Computed values

[rev-vdW-DF2//r²SCAN+rVV10] α-cristobalite SiO2(101) surface with a single-silanol density of 4.9 nm⁻², reaction O-Co(iPr-amd)* + HCOOH → O-Co(O2CH)* + HiPr-amd (co-reactant's ligand exchange; following O-H* + Co(iPr-amd)2 → O-Co(iPr-amd)* + HiPr-amd; the grafted Co is bonded to one O and one OH of the surface; iPr-amd = N,N'-diisopropylacetamidinato), A = 1.63 nm² per surface cell (remark: r2SCAN+rVV10 missed its lab check on barriers; a lower path may exist; the reference surface isn't in its lowest form; the reference surface relaxed to a lower form): activation barrier relative to the adsorbed state = 0.18 eV, TS energy vs. separated reactants = -0.50 eV, Ea,rev (from adsorbed products) = 0.81 eV, energetic span of the reaction path, desorption included (largest rise from any state to a later one) = 1.64 eV